Calculated properties

Calculations on Ac2PaPuN6 (P21/c, No. 14) with DFT-HSE06 yield a theoretical least direct gap of 1.93 eV.